First-principles data

crystal  space group  method  G-modulus [GPa]  Young's modulus E [GPa]
A15 V<sub>3</sub>Ir  -  r²SCAN+rVV10  138  352
rhombohedral CuGeAsTe  R3m, No. 160  r²SCAN  22  59
rhombohedral Hg<sub>2</sub>TeS  R3m, No. 160  r²SCAN+rVV10  9  24
triclinic Tm<sub>7</sub>Ta<sub>8</sub>VC<sub>16</sub>  P-1, No. 2  PBEsol  179  430
hexagonal YHf<sub>2</sub>B<sub>6</sub>  P6/mmm, No. 191  PBEsol  227  512
orthorhombic Cr<sub>2</sub>SnTeO<sub>8</sub>  Cmmm, No. 65  r²SCAN+U  113  289
trigonal Zr<sub>2</sub>CoCuSn<sub>2</sub>  P3m1, No. 156  r²SCAN+rVV10  71  179
ScPdZn  P-62m  r²SCAN  24  66
orthorhombic Mn<sub>6</sub>Co<sub>5</sub>Al  Cmmm, No. 65  r²SCAN  105  217
orthorhombic KV<sub>3</sub>O<sub>7</sub>  Pmmn, No. 59  r²SCAN  26  62
Lu17PtAl6O36  P1  r²SCAN  77  202
Hf2AgN  Cmcm  r²SCAN  75  195
tetragonal La<sub>16</sub>MnCu<sub>15</sub>Sb<sub>32</sub>  I-42m, No. 121  PBEsol  34  88
tetragonal Ta<sub>5</sub>Ga<sub>3</sub>  I4/mcm, No. 140  r²SCAN  111  281
rhombohedral Ba<sub>9</sub>Y<sub>2</sub>Si<sub>6</sub>O<sub>24</sub>  R-3, No. 148  r²SCAN  48  120
monoclinic Rh<sub>7</sub>Bi<sub>4</sub>S<sub>4</sub>  C2/m, No. 12  r²SCAN  33  90